DFT results

We ran GGA-PBEsol on polar orthorhombic (Pca21) Hf0.5Zr0.5O2 with Ti on 6.25% of the cation sites (stress-free, one quasi-random Hf15Zr15Ti2O64 cell, uniform polarization reversal with the polar and spacer layers swapping roles) (remark: not checked against measurements) and found that its energy of the reversed state relative to the start, with the dopants left in place is -0.1 meV per formula unit and its spontaneous polarization (half the charge switched along c) is 54.2 μC/cm².